Relaxed structures from a DFT study of these cases:
- trichloro(cyclopentadienyl)hafnium adsorbed on a full inhibitor layer of acetylacetone (enol) (bound by Hacac + OH* → C5H7O2* + H2O; 3.3 per nm²) on amorphous HfO2 with 6.7 OH per nm²
- the reaction [C5H7O2]* + HfCpCl3 → Cl* + [C5H7O2]Hf(C5H5)Cl2* (HfCpCl3 = trichloro(cyclopentadienyl)hafnium) at a full inhibitor layer of acetylacetone (enol) (bound by Hacac + OH* → C5H7O2* + H2O; 3.3 per nm²) on amorphous HfO2 with 6.7 OH per nm²
- the reaction O-H* + HfCpCl3 → O-Hf(C5H5)Cl2* + HCl (HfCpCl3 = trichloro(cyclopentadienyl)hafnium) at a full inhibitor layer of acetylacetone (enol) (bound by Hacac + OH* → C5H7O2* + H2O; 3.3 per nm²) on amorphous HfO2 with 6.7 OH per nm²
- the reaction O-H* + HfCpCl3 → O-HfCl3* + CpH (HfCpCl3 = trichloro(cyclopentadienyl)hafnium) at a full inhibitor layer of acetylacetone (enol) (bound by Hacac + OH* → C5H7O2* + H2O; 3.3 per nm²) on amorphous HfO2 with 6.7 OH per nm²
- trichloro(cyclopentadienyl)hafnium adsorbed on a full inhibitor layer of acetylacetone (enol) (bound by Hacac + OH* → C5H7O2* + H2O; 3.3 per nm²), less one molecule per cell, on amorphous HfO2 with 6.7 OH per nm²
- the reaction O-H* + HfCpCl3 → O-Hf(C5H5)Cl2* + HCl (HfCpCl3 = trichloro(cyclopentadienyl)hafnium) at a full inhibitor layer of acetylacetone (enol) (bound by Hacac + OH* → C5H7O2* + H2O; 3.3 per nm²), less one molecule per cell, on amorphous HfO2 with 6.7 OH per nm²
- the reaction [C5H7O2]* + HfCpCl3 → Cl* + [C5H7O2]Hf(C5H5)Cl2* (HfCpCl3 = trichloro(cyclopentadienyl)hafnium) at a full inhibitor layer of acetylacetone (enol) (bound by Hacac + OH* → C5H7O2* + H2O; 3.3 per nm²), less one molecule per cell, on amorphous HfO2 with 6.7 OH per nm²
- the reaction O-H* + HfCpCl3 → O-HfCl3* + CpH (HfCpCl3 = trichloro(cyclopentadienyl)hafnium) at a full inhibitor layer of acetylacetone (enol) (bound by Hacac + OH* → C5H7O2* + H2O; 3.3 per nm²), less one molecule per cell, on amorphous HfO2 with 6.7 OH per nm²

They can include metastable forms and reference structures, such as a clean host or a free molecule. Learned potentials proposed many of the starting structures, and made any amorphous part.

A slab (C20Cl3H37Hf29O66), relaxed in r2SCAN+rVV10 with the first 49 atoms held:
155
Lattice="11.0452 0 0 -0.3012 10.8186 0 0 0 32.5" pbc="T T F"
H 3.936 6.808 6
O 4.147 7.473 6.655
H 0.503 1.544 7.021
H 2.618 3.776 7.005
O 1.034 0.885 7.479
O 1.971 3.436 7.627
H 6.892 8.544 7.691
O 1.544 9.102 7.869
O 9.528 8.735 8.066
Hf 3.057 7.979 8.209
H 4.377 10.627 8.22
O 2.018 6.307 8.3
O 4.565 9.685 8.312
O 6.901 8.257 8.61
Hf -0.088 9.996 8.559
O 10.165 4.413 8.75
Hf 2.333 1.742 8.914
O 4.261 1.958 8.916
Hf 1.026 4.792 8.981
H 6.879 6.044 8.958
O 9.872 0.572 9.287
O 6.962 5.309 9.578
O 7.571 2.533 9.751
Hf 8.725 8.243 9.782
O 1.72 0.124 9.932
Hf 5.617 9.168 10.042
O 1.548 3.061 10.13
Hf 8.717 4.309 10.109
O 3.958 7.954 10.117
Hf 5.618 2.347 10.356
O 9.403 6.454 10.389
O 10.53 9.066 10.431
O 5.564 0.263 10.567
Hf 8.797 1.012 10.78
O 7.66 9.826 10.836
O 0.983 5.385 10.872
O 5.046 4.194 10.951
O 6.887 7.56 10.973
O 9.74 2.813 11.216
Hf 6.206 5.764 11.69
O 1.466 8.172 11.661
Hf 0.733 10.249 11.7
Hf -0.152 6.857 11.828
Hf 0.517 3.438 11.92
O 7.726 4.499 11.956
O 4.279 2.079 12.061
O 6.846 1.814 12.203
Hf 3.387 7.977 12.179
O 5.192 9.052 12.168
O 9.975 0.184 12.242
O 1.01 1.493 12.359
O 4.174 6.152 12.361
O 10.273 5.04 12.566
O 2.792 10.202 12.627
Hf 5.177 0.331 12.709
Hf 4.043 3.953 12.799
O 9.393 8.112 12.792
Hf 7.338 8.663 12.811
O 2.05 4.115 13.154
O 6.794 6.849 13.517
Hf 7.402 3.206 13.579
O 5.775 4.374 13.595
O 6.657 10.433 13.62
O 0.419 9.9 13.709
O 0.428 6.831 13.876
Hf 10.711 1.064 13.963
O -0.071 3.139 14.151
O 8.792 1.773 14.328
O 3.014 8.094 14.261
Hf 10.26 5.118 14.54
O 3.805 2.748 14.567
O 4.388 0.102 14.725
O 8.29 4.761 14.706
Hf 10.1 8.603 14.702
Hf 2.202 10.072 14.714
O 6.389 1.907 14.906
O 7.906 8.663 14.918
Hf 1.885 3.294 15.024
O 1.486 1.214 15.073
H 5.133 6.227 15.181
Hf 7.809 0.275 15.279
O 3.276 5.24 15.296
Hf 1.88 6.803 15.347
O 9.546 10.5 15.301
Hf 7.56 6.627 15.5
O 9.602 6.818 15.558
O 0.807 4.953 15.796
O 0.975 8.614 15.82
Hf 4.737 1.68 15.99
O 5.554 6.25 16.063
O 2.991 0.167 16.923
O 6.415 0.392 16.914
O 3.028 3.073 16.897
O 5.528 3.513 16.911
H 6.46 3.787 16.889
H 0.293 0.079 16.97
Hf 4.105 5.027 17.101
O 8.097 5.134 17.186
O 2.779 6.742 17.268
H 10.128 3.511 17.427
O 7.77 7.814 17.421
Cl 8.973 1.3 17.617
H 4.298 9.637 17.593
H 2.604 2.876 17.747
H 0.613 9.504 17.769
C 2.179 0.373 17.889
C 9.108 5.302 17.939
C 0.53 10.589 17.868
H 4.725 8.012 17.982
H 2.46 7.1 18.096
C 9.986 4.145 18.299
C 8.731 7.692 18.256
C 4.502 8.982 18.443
C 9.477 6.542 18.456
O 4.762 1.348 18.601
H -0.087 4.499 18.639
H 8.977 9.794 18.586
H 0.261 0.046 18.749
O 5.301 5.88 18.702
Hf 6.844 0.991 18.767
O 2.959 4.578 18.91
H 6.675 9.272 18.934
C 2.5 1.108 19.056
H 9.523 3.532 19.074
H 10.327 6.589 19.124
H 2.346 8.741 19.149
C 9.065 8.855 19.128
C 5.653 9.401 19.282
C 3.784 1.438 19.442
C 3.383 8.913 19.412
H 10.071 8.768 19.535
Cl 6.893 3.229 19.599
H 1.722 1.19 19.801
C 5.239 5.944 19.965
H 7.124 6.936 20.026
H 8.385 8.897 19.98
C 3.011 4.937 20.139
C 5.242 9.472 20.585
H 1.467 3.591 20.741
H 0.988 5.273 20.688
C 4.101 5.579 20.708
C 6.46 6.403 20.698
C 3.83 9.194 20.658
Cl 8.089 0.465 20.813
C 4.086 1.848 20.84
H 4.484 2.866 20.846
C 1.807 4.603 20.967
H 6.988 5.517 21.06
H 4.88 1.216 21.252
H 5.878 9.677 21.433
H 3.207 1.781 21.477
H 6.202 7.015 21.562
H 3.237 9.232 21.561
H 4.097 5.77 21.772
H 1.994 4.709 22.034

A slab (C15Cl3H31Hf29O66), relaxed in r2SCAN+rVV10 with the first 49 atoms held:
144
Lattice="11.0452 0 0 -0.3012 10.8186 0 0 0 32.5" pbc="T T F"
H 3.936 6.808 6
O 4.147 7.473 6.655
H 0.503 1.544 7.021
H 2.618 3.776 7.005
O 1.034 0.885 7.479
O 1.971 3.436 7.627
H 6.892 8.544 7.691
O 1.544 9.102 7.869
O 9.528 8.735 8.066
Hf 3.057 7.979 8.209
H 4.377 10.627 8.22
O 2.018 6.307 8.3
O 4.565 9.685 8.312
O 6.901 8.257 8.61
Hf -0.088 9.996 8.559
O 10.165 4.413 8.75
Hf 2.333 1.742 8.914
O 4.261 1.958 8.916
Hf 1.026 4.792 8.981
H 6.879 6.044 8.958
O 9.872 0.572 9.287
O 6.962 5.309 9.578
O 7.571 2.533 9.751
Hf 8.725 8.243 9.782
O 1.72 0.124 9.932
Hf 5.617 9.168 10.042
O 1.548 3.061 10.13
Hf 8.717 4.309 10.109
O 3.958 7.954 10.117
Hf 5.618 2.347 10.356
O 9.403 6.454 10.389
O 10.53 9.066 10.431
O 5.564 0.263 10.567
Hf 8.797 1.012 10.78
O 7.66 9.826 10.836
O 0.983 5.385 10.872
O 5.046 4.194 10.951
O 6.887 7.56 10.973
O 9.74 2.813 11.216
Hf 6.206 5.764 11.69
O 1.466 8.172 11.661
Hf 0.733 10.249 11.7
Hf -0.152 6.857 11.828
Hf 0.517 3.438 11.92
O 7.726 4.499 11.956
O 4.279 2.079 12.061
O 6.846 1.814 12.203
Hf 3.387 7.977 12.179
O 5.192 9.052 12.168
O 9.983 0.181 12.238
O 1.011 1.498 12.359
O 4.186 6.153 12.375
O 10.274 5.044 12.605
O 2.793 10.193 12.595
Hf 5.151 0.317 12.692
Hf 4.058 3.941 12.818
O 9.397 8.118 12.805
Hf 7.361 8.709 12.767
O 2.064 4.095 13.147
O 6.799 6.869 13.439
Hf 7.428 3.188 13.572
O 5.805 4.378 13.596
O 6.676 10.456 13.569
O 0.432 9.905 13.711
O 0.424 6.842 13.903
Hf 10.74 1.071 13.974
O -0.04 3.149 14.184
O 8.83 1.783 14.266
O 3.005 8.102 14.252
O 4.374 0.16 14.643
O 3.84 2.748 14.577
Hf 10.281 5.129 14.592
Hf 10.127 8.604 14.73
Hf 2.213 10.097 14.721
O 8.283 4.735 14.871
O 7.895 8.673 14.927
O 6.476 1.943 15.002
Hf 1.922 3.307 15.043
O 1.52 1.208 15.085
H 5.072 6.218 15.091
Hf 7.846 0.258 15.241
O 3.226 5.213 15.293
Hf 7.511 6.65 15.335
O 9.569 10.507 15.317
Hf 1.904 6.843 15.39
O 9.569 6.827 15.593
O 0.807 4.979 15.849
O 0.965 8.637 15.83
O 5.552 6.244 15.939
Hf 4.788 1.643 16.008
H 6.449 3.758 16.562
O 6.003 10.764 16.608
O 3.111 0.072 16.891
O 3.088 3.035 16.888
O 5.557 3.568 16.87
Hf 4.127 5.052 17.073
H 0.129 10.805 17.135
O 3.019 6.938 17.179
O 7.628 6.68 17.452
Cl 8.575 1.394 17.674
H 2.644 2.863 17.731
H 9.398 4.589 17.718
H 3.281 7.687 17.73
C 2.384 0.272 17.925
H 0.772 9.422 17.975
C 0.718 10.513 18.009
O 5.031 1.355 18.376
C 8.446 6.379 18.364
H 7.84 4.351 18.495
C 8.765 4.928 18.545
Hf 6.347 10.697 18.524
O 2.766 4.692 18.7
O 7.749 9.223 18.668
O 5.224 5.724 18.809
H 0.516 0.025 18.911
C 2.795 1.078 19.014
C 4.062 1.587 19.22
C 9.048 7.332 19.208
Cl 4.603 9.152 19.208
C 8.698 8.667 19.34
H 9.278 4.716 19.481
H 0.498 5.536 19.65
H 2.062 1.26 19.788
C 2.582 5.306 19.81
H 9.795 6.967 19.9
C 4.889 6.095 19.977
H 9.445 10.53 20.065
H 5.058 3.206 20.156
H 6.604 7.286 20.344
C 4.356 2.413 20.419
C 1.211 5.164 20.389
C 9.384 9.491 20.383
H 0.98 4.106 20.539
C 3.574 6.016 20.467
H 10.371 9.093 20.617
Cl 7.15 0.789 20.747
H 3.444 2.833 20.839
C 5.987 6.565 20.876
H 6.621 5.707 21.125
H 4.851 1.795 21.171
H 1.091 5.701 21.328
H 8.776 9.487 21.292
H 3.357 6.441 21.436
H 5.606 7.006 21.794

A slab (C20Cl2H36Hf29O66), relaxed in r2SCAN+rVV10 with the first 49 atoms held:
153
Lattice="11.0452 0 0 -0.3012 10.8186 0 0 0 32.5" pbc="T T F"
H 3.936 6.808 6
O 4.147 7.473 6.655
H 0.503 1.544 7.021
H 2.618 3.776 7.005
O 1.034 0.885 7.479
O 1.971 3.436 7.627
H 6.892 8.544 7.691
O 1.544 9.102 7.869
O 9.528 8.735 8.066
Hf 3.057 7.979 8.209
H 4.377 10.627 8.22
O 2.018 6.307 8.3
O 4.565 9.685 8.312
O 6.901 8.257 8.61
Hf -0.088 9.996 8.559
O 10.165 4.413 8.75
Hf 2.333 1.742 8.914
O 4.261 1.958 8.916
Hf 1.026 4.792 8.981
H 6.879 6.044 8.958
O 9.872 0.572 9.287
O 6.962 5.309 9.578
O 7.571 2.533 9.751
Hf 8.725 8.243 9.782
O 1.72 0.124 9.932
Hf 5.617 9.168 10.042
O 1.548 3.061 10.13
Hf 8.717 4.309 10.109
O 3.958 7.954 10.117
Hf 5.618 2.347 10.356
O 9.403 6.454 10.389
O 10.53 9.066 10.431
O 5.564 0.263 10.567
Hf 8.797 1.012 10.78
O 7.66 9.826 10.836
O 0.983 5.385 10.872
O 5.046 4.194 10.951
O 6.887 7.56 10.973
O 9.74 2.813 11.216
Hf 6.206 5.764 11.69
O 1.466 8.172 11.661
Hf 0.733 10.249 11.7
Hf -0.152 6.857 11.828
Hf 0.517 3.438 11.92
O 7.726 4.499 11.956
O 4.279 2.079 12.061
O 6.846 1.814 12.203
Hf 3.387 7.977 12.179
O 5.192 9.052 12.168
O 9.961 0.189 12.273
O 1.013 1.48 12.362
O 4.174 6.153 12.356
O 2.793 10.212 12.618
Hf 5.14 0.328 12.696
O 10.316 5.044 12.666
Hf 4.058 3.952 12.799
O 9.4 8.118 12.802
Hf 7.364 8.69 12.755
O 2.08 4.099 13.139
O 6.764 6.891 13.446
O 6.669 10.446 13.534
Hf 7.427 3.21 13.555
O 5.797 4.394 13.573
O 0.43 9.917 13.723
O 0.425 6.871 13.922
Hf 10.764 1.074 13.999
O 0.017 3.129 14.154
O 3.04 8.113 14.242
O 8.839 1.793 14.31
O 3.854 2.741 14.563
O 4.411 0.121 14.708
O 8.228 4.85 14.653
Hf 10.264 5.063 14.701
Hf 10.142 8.597 14.722
Hf 2.228 10.093 14.727
O 6.437 1.938 14.877
O 7.914 8.699 14.916
Hf 1.951 3.321 15.033
O 1.553 1.192 15.125
H 5.15 6.08 15.08
Hf 7.837 0.242 15.158
O 3.3 5.198 15.275
Hf 7.537 6.635 15.336
Hf 1.937 6.837 15.356
O 9.569 10.533 15.4
O 9.59 6.849 15.621
O 0.923 5.017 15.825
O 1.004 8.638 15.831
O 5.606 6.159 15.94
Hf 4.825 1.689 15.99
O 9.699 3.777 16.514
O 6.509 0.327 16.735
H 6.514 3.826 16.723
O 3.135 3.053 16.902
O 5.609 3.541 16.901
O 3.14 0.03 16.993
Hf 4.163 5.043 17.071
O 3.081 6.942 17.164
O 7.877 5.909 17.335
H 0.155 10.553 17.324
H 0.214 2.118 17.543
H 8.874 1.553 17.555
H 3.446 7.728 17.584
H 2.707 2.806 17.734
C 9.99 3.836 17.739
Cl 6.055 8.44 17.85
C 2.403 0.207 18.014
H 1.002 9.218 18.039
C 0.036 2.931 18.248
C 0.819 10.288 18.153
H 0.939 3.545 18.337
C 8.702 5.881 18.292
H 9.11 9.843 18.256
C 8.624 1.085 18.496
O 4.96 1.36 18.461
H 9.743 7.678 18.478
C 9.475 4.769 18.647
Hf 6.157 10.698 18.651
O 2.838 4.787 18.762
O 5.376 5.596 18.807
C 8.616 10.575 18.875
C 8.966 7.152 19.047
C 2.728 1.107 19.07
H 8.083 7.781 19.077
H 0.339 10.509 19.103
H 10.857 2.521 19.235
C 3.982 1.615 19.292
H 7.544 2.717 19.544
C 7.925 1.706 19.558
H 9.937 4.793 19.624
H 0.682 6.01 19.667
H 1.976 1.277 19.827
C 2.72 5.511 19.818
C 5.091 6.056 19.951
H 9.356 6.967 20.048
H 4.858 3.34 20.132
C 8.11 10.375 20.185
C 1.354 5.583 20.415
C 3.776 6.165 20.429
C 4.314 2.456 20.471
Cl 4.72 9.87 20.499
C 7.806 0.762 20.605
H 0.986 4.577 20.63
H 7.094 5.85 20.639
H 6.471 7.508 20.592
C 6.222 6.472 20.837
H 8.15 9.458 20.752
H 3.425 2.757 21.021
H 4.969 1.884 21.132
H 1.329 6.186 21.32
H 3.603 6.677 21.365
H 7.296 0.91 21.543
H 5.948 6.432 21.89

A slab (C15H32Hf28O66), relaxed in r2SCAN+rVV10 with the first 49 atoms held:
141
Lattice="11.0452 0 0 -0.3012 10.8186 0 0 0 30" pbc="T T F"
H 3.936 6.808 6
O 4.147 7.473 6.655
H 0.503 1.544 7.021
H 2.618 3.776 7.005
O 1.034 0.885 7.479
O 1.971 3.436 7.627
H 6.892 8.544 7.691
O 1.544 9.102 7.87
O 9.528 8.735 8.066
Hf 3.057 7.979 8.209
H 4.377 10.627 8.22
O 2.018 6.307 8.3
O 4.565 9.685 8.312
O 6.901 8.257 8.61
Hf -0.088 9.996 8.559
O 10.165 4.413 8.75
Hf 2.333 1.742 8.914
O 4.261 1.958 8.916
Hf 1.026 4.792 8.981
H 6.879 6.044 8.958
O 9.872 0.572 9.287
O 6.962 5.309 9.578
O 7.571 2.533 9.751
Hf 8.725 8.243 9.782
O 1.72 0.124 9.932
Hf 5.617 9.168 10.042
O 1.548 3.061 10.13
Hf 8.717 4.309 10.109
O 3.958 7.954 10.117
Hf 5.618 2.347 10.356
O 9.403 6.454 10.389
O 10.53 9.066 10.431
O 5.564 0.263 10.567
Hf 8.797 1.012 10.78
O 7.66 9.826 10.836
O 0.983 5.385 10.872
O 5.046 4.194 10.951
O 6.887 7.56 10.973
O 9.74 2.813 11.216
Hf 6.206 5.764 11.69
O 1.466 8.172 11.661
Hf 0.733 10.249 11.7
Hf -0.152 6.857 11.828
Hf 0.517 3.438 11.92
O 7.726 4.499 11.956
O 4.279 2.079 12.061
O 6.846 1.814 12.203
Hf 3.387 7.977 12.179
O 5.192 9.052 12.168
O 9.976 0.18 12.26
O 1.014 1.496 12.36
O 4.185 6.155 12.38
O 10.287 5.044 12.597
O 2.797 10.202 12.607
Hf 5.13 0.314 12.682
Hf 7.366 8.684 12.747
Hf 4.056 3.938 12.82
O 9.417 8.115 12.773
O 2.066 4.099 13.157
O 6.807 6.869 13.478
O 6.665 10.457 13.494
Hf 7.424 3.198 13.587
O 5.797 4.371 13.599
O 0.441 9.924 13.721
O 0.396 6.862 13.906
Hf 10.762 1.083 13.984
O -0.037 3.157 14.185
O 8.847 1.782 14.277
O 3.003 8.111 14.262
O 3.846 2.77 14.614
Hf 10.257 5.14 14.58
O 4.41 0.169 14.667
Hf 10.123 8.621 14.708
Hf 2.231 10.116 14.741
O 8.289 4.769 14.761
O 7.941 8.748 14.818
H 5.05 6.307 15.045
Hf 7.871 0.186 15.124
O 1.53 1.223 15.1
O 6.525 1.928 15.056
Hf 1.922 3.324 15.063
O 3.222 5.252 15.303
Hf 7.503 6.677 15.427
Hf 1.862 6.845 15.368
O 9.6 10.539 15.396
O 9.556 6.863 15.614
O 0.786 4.981 15.841
O 0.965 8.651 15.835
O 5.478 6.353 15.917
Hf 4.829 1.676 16.039
O 6.226 10.806 16.65
H 6.472 3.931 16.784
O 3.161 0.057 16.883
O 3.047 3.105 16.93
O 5.543 3.665 16.87
H 6.083 9.912 16.983
Hf 4.135 5.119 17.064
H 0.51 0.11 17.23
O 7.701 5.337 17.205
O 7.433 8.001 17.212
O 2.769 6.824 17.265
H 2.672 2.926 17.801
H 0.763 9.428 17.888
C 2.493 0.197 17.98
H 2.631 7.408 18.012
C 0.792 10.507 18.054
O 5.073 1.508 18.234
C 8.164 7.952 18.249
H 9.15 9.817 18.19
C 8.283 5.51 18.317
H 9.32 3.673 18.55
O 5.165 6.279 18.621
C 8.641 6.767 18.819
C 8.494 9.275 18.878
O 3.127 4.577 18.952
H 7.592 9.881 18.983
H 0.335 10.764 19.009
C 3.015 0.811 19.121
H 7.668 3.654 19.148
C 8.576 4.261 19.096
C 4.308 1.355 19.216
H 5.479 8.798 19.393
C 4.706 6.847 19.655
H 9.209 6.821 19.738
H 8.995 9.173 19.84
H 2.399 0.806 20.01
C 2.851 5.277 19.979
H 8.945 4.467 20.1
H 0.809 4.768 20.203
C 5.47 8.029 20.17
C 3.543 6.435 20.332
H 6.508 7.738 20.339
C 4.833 1.812 20.549
H 4.997 2.892 20.501
H 5.805 1.348 20.726
C 1.713 4.776 20.817
H 1.91 3.741 21.105
H 5.04 8.439 21.082
H 3.24 6.974 21.218
H 4.16 1.581 21.372
H 1.546 5.381 21.706

A slab (C20Cl3H37Hf29O66), relaxed in r2SCAN+rVV10 with the first 49 atoms held:
155
Lattice="11.0452 0 0 -0.3012 10.8186 0 0 0 32.5" pbc="T T F"
H 3.936 6.808 6
O 4.147 7.473 6.655
H 0.503 1.544 7.021
H 2.618 3.776 7.005
O 1.034 0.885 7.479
O 1.971 3.436 7.627
H 6.892 8.544 7.691
O 1.544 9.102 7.869
O 9.528 8.735 8.066
Hf 3.057 7.979 8.209
H 4.377 10.627 8.22
O 2.018 6.307 8.3
O 4.565 9.685 8.312
O 6.901 8.257 8.61
Hf -0.088 9.996 8.559
O 10.165 4.413 8.75
Hf 2.333 1.742 8.914
O 4.261 1.958 8.916
Hf 1.026 4.792 8.981
H 6.879 6.044 8.958
O 9.872 0.572 9.287
O 6.962 5.309 9.578
O 7.571 2.533 9.751
Hf 8.725 8.243 9.782
O 1.72 0.124 9.932
Hf 5.617 9.168 10.042
O 1.548 3.061 10.13
Hf 8.717 4.309 10.109
O 3.958 7.954 10.117
Hf 5.618 2.347 10.356
O 9.403 6.454 10.389
O 10.53 9.066 10.431
O 5.564 0.263 10.567
Hf 8.797 1.012 10.78
O 7.66 9.826 10.836
O 0.983 5.385 10.872
O 5.046 4.194 10.951
O 6.887 7.56 10.973
O 9.74 2.813 11.216
Hf 6.206 5.764 11.69
O 1.466 8.172 11.661
Hf 0.733 10.249 11.7
Hf -0.152 6.857 11.828
Hf 0.517 3.438 11.92
O 7.726 4.499 11.956
O 4.279 2.079 12.061
O 6.846 1.814 12.203
Hf 3.387 7.977 12.179
O 5.192 9.052 12.168
O 9.981 0.179 12.255
O 1.015 1.5 12.362
O 4.181 6.154 12.381
O 10.291 5.044 12.605
O 2.795 10.201 12.604
Hf 5.135 0.316 12.677
Hf 4.058 3.934 12.819
O 9.416 8.113 12.77
Hf 7.362 8.681 12.75
O 2.067 4.1 13.161
O 6.8 6.87 13.488
O 6.667 10.461 13.492
Hf 7.424 3.202 13.592
O 5.797 4.375 13.597
O 0.441 9.925 13.722
O 0.401 6.864 13.908
Hf 10.756 1.081 13.979
O -0.036 3.155 14.194
O 8.845 1.779 14.265
O 3.003 8.111 14.262
O 4.41 0.185 14.647
O 3.851 2.771 14.609
Hf 10.264 5.141 14.589
Hf 10.116 8.626 14.704
Hf 2.238 10.13 14.737
O 8.297 4.765 14.77
O 7.947 8.753 14.807
Hf 7.869 0.186 15.124
O 1.529 1.221 15.095
O 6.537 1.949 15.076
Hf 1.927 3.306 15.053
H 5.055 6.289 15.094
O 3.213 5.226 15.331
Hf 7.507 6.674 15.443
Hf 1.859 6.876 15.376
O 9.597 10.545 15.394
O 9.56 6.866 15.612
O 0.957 8.656 15.839
O 0.796 4.979 15.86
O 5.488 6.303 15.965
Hf 4.839 1.664 16.053
O 6.174 10.797 16.604
H 6.434 3.966 16.846
O 3.192 0.047 16.85
O 3.074 3.036 16.925
O 5.51 3.679 16.935
H 6.015 9.921 16.975
Hf 4.059 5.106 17.076
H 0.578 0.267 17.219
O 7.721 5.364 17.23
O 2.881 6.922 17.201
O 7.426 8.024 17.174
H 2.741 2.778 17.79
H 0.688 9.508 17.801
C 2.551 0.136 17.978
H 0.414 3.417 17.952
H 2.871 7.472 17.987
C 0.81 10.57 18.023
O 5.123 1.463 18.245
C 8.07 8.008 18.27
H 9.005 9.901 18.265
C 8.171 5.575 18.399
H 8.715 3.54 18.769
O 2.772 4.725 18.861
C 8.515 6.836 18.89
C 8.307 9.346 18.903
H 7.377 9.916 18.928
C 0.743 3.482 18.996
H 0.37 10.816 18.988
Cl 5.309 6.4 19.073
C 3.148 0.579 19.152
C 4.469 1.075 19.243
H 1.356 2.609 19.226
C 1.541 4.746 19.158
C 8.229 4.368 19.288
H 7.198 4.055 19.481
H 10.902 3.476 19.626
C 0.853 5.879 19.635
H 10.821 5.805 19.694
H 8.898 6.913 19.897
H 10.743 8.312 19.897
H 8.709 9.273 19.911
H 2.59 0.461 20.072
C 1.419 7.063 20.069
O 2.697 7.247 20.108
H 8.724 4.565 20.239
C 5.138 1.143 20.583
H 5.893 1.928 20.589
C 0.554 8.18 20.557
H 1.134 9.095 20.632
H 4.375 4.057 20.738
H 5.638 0.185 20.769
Hf 4.34 7.124 21.324
H 4.424 1.283 21.393
Cl 6.442 8.269 21.504
C 4.347 4.655 21.636
H 0.175 7.941 21.555
H 2.162 4.958 21.947
H 6.499 5.011 22.076
C 3.177 5.14 22.267
C 5.463 5.157 22.341
Cl 3.335 8.99 22.496
C 3.573 5.938 23.366
C 4.986 5.953 23.409
H 2.917 6.478 24.029
H 5.592 6.514 24.103

A slab (C20Cl3H37Hf29O66), relaxed in r2SCAN+rVV10 with the first 49 atoms held:
155
Lattice="11.0452 0 0 -0.3012 10.8186 0 0 0 32.5" pbc="T T F"
H 3.936 6.808 6
O 4.147 7.473 6.655
H 0.503 1.544 7.021
H 2.618 3.776 7.005
O 1.034 0.885 7.479
O 1.971 3.436 7.627
H 6.892 8.544 7.691
O 1.544 9.102 7.869
O 9.528 8.735 8.066
Hf 3.057 7.979 8.209
H 4.377 10.627 8.22
O 2.018 6.307 8.3
O 4.565 9.685 8.312
O 6.901 8.257 8.61
Hf -0.088 9.996 8.559
O 10.165 4.413 8.75
Hf 2.333 1.742 8.914
O 4.261 1.958 8.916
Hf 1.026 4.792 8.981
H 6.879 6.044 8.958
O 9.872 0.572 9.287
O 6.962 5.309 9.578
O 7.571 2.533 9.751
Hf 8.725 8.243 9.782
O 1.72 0.124 9.932
Hf 5.617 9.168 10.042
O 1.548 3.061 10.13
Hf 8.717 4.309 10.109
O 3.958 7.954 10.117
Hf 5.618 2.347 10.356
O 9.403 6.454 10.389
O 10.53 9.066 10.431
O 5.564 0.263 10.567
Hf 8.797 1.012 10.78
O 7.66 9.826 10.836
O 0.983 5.385 10.872
O 5.046 4.194 10.951
O 6.887 7.56 10.973
O 9.74 2.813 11.216
Hf 6.206 5.764 11.69
O 1.466 8.172 11.661
Hf 0.733 10.249 11.7
Hf -0.152 6.857 11.828
Hf 0.517 3.438 11.92
O 7.726 4.499 11.956
O 4.279 2.079 12.061
O 6.846 1.814 12.203
Hf 3.387 7.977 12.179
O 5.192 9.052 12.168
O 9.982 0.179 12.255
O 1.016 1.5 12.363
O 4.181 6.154 12.381
O 10.292 5.044 12.603
O 2.796 10.2 12.606
Hf 5.135 0.316 12.679
Hf 7.362 8.681 12.749
Hf 4.057 3.934 12.82
O 9.417 8.113 12.767
O 2.066 4.101 13.163
O 6.798 6.871 13.486
O 6.666 10.461 13.493
Hf 7.424 3.2 13.592
O 5.797 4.374 13.598
O 0.442 9.926 13.722
O 0.402 6.863 13.909
Hf 10.757 1.081 13.982
O -0.037 3.154 14.192
O 8.845 1.776 14.266
O 3.002 8.111 14.265
O 4.409 0.188 14.648
O 3.847 2.774 14.612
Hf 10.263 5.141 14.587
Hf 10.116 8.625 14.702
Hf 2.239 10.13 14.736
O 8.297 4.764 14.764
O 7.946 8.753 14.805
Hf 7.869 0.185 15.125
O 1.528 1.221 15.1
O 6.536 1.948 15.072
Hf 1.924 3.307 15.055
H 5.044 6.31 15.096
O 3.213 5.236 15.333
Hf 7.504 6.671 15.439
Hf 1.853 6.879 15.383
O 9.598 10.543 15.394
O 9.558 6.864 15.605
O 0.954 8.66 15.837
O 0.793 4.978 15.86
O 5.479 6.322 15.966
Hf 4.841 1.671 16.054
O 6.18 10.807 16.612
H 6.431 3.975 16.838
O 3.203 0.051 16.856
O 3.068 3.053 16.931
O 5.506 3.688 16.917
H 6.022 9.943 17.009
Hf 4.058 5.114 17.076
H 0.593 0.163 17.233
O 7.711 5.348 17.211
O 2.848 6.909 17.227
O 7.458 8.011 17.173
H 2.735 2.788 17.794
H 0.751 9.441 17.884
C 2.575 0.123 17.991
H 0.427 3.483 17.992
H 2.798 7.414 18.042
H 9.142 9.844 18.103
C 0.845 10.517 18.055
O 5.126 1.487 18.239
C 8.167 7.982 18.229
C 8.204 5.547 18.365
H 8.763 3.516 18.722
C 8.601 6.799 18.835
C 8.502 9.317 18.82
O 2.793 4.747 18.895
H 7.594 9.91 18.939
C 0.778 3.477 19.031
H 0.401 10.795 19.01
Cl 5.337 6.418 19.054
C 3.171 0.581 19.161
C 4.48 1.104 19.244
H 1.393 2.588 19.191
C 8.266 4.335 19.246
C 1.582 4.729 19.255
H 7.237 4.01 19.429
H -0.092 3.43 19.681
H 9.047 6.869 19.816
H 9.013 9.24 19.777
C 0.907 5.812 19.86
H -0.153 5.684 20.022
H 2.623 0.448 20.086
H 8.755 4.527 20.201
O 2.73 7.256 20.192
C 1.464 7.001 20.293
H 0.778 8.999 20.437
C 5.149 1.21 20.581
H 5.888 2.011 20.569
H 5.667 0.267 20.786
H 4.316 4.12 20.83
H 10.614 7.787 20.942
C 0.624 8.045 20.945
Hf 4.454 7.2 21.31
H 4.433 1.353 21.389
Cl 6.559 8.362 21.366
C 4.402 4.744 21.706
H 6.6 5.035 21.902
H 0.973 8.194 21.971
H 2.275 5.131 22.239
C 5.604 5.227 22.272
C 3.324 5.29 22.442
Cl 3.517 9.113 22.468
C 5.271 6.071 23.357
C 3.861 6.108 23.464
H 5.967 6.628 23.965
H 3.298 6.69 24.175
